Simulation summary

[ωB97X-D3(BJ)] gaseous Mg(tBu)Cl⁻, doublet, anion of: (tert-butyl)chloromagnesium: center–ligand internuclear distance R(Mg–C) = 2.174 Å, Mg–Cl separation = 2.324 Å, θ(C–Mg–Cl) = 113 °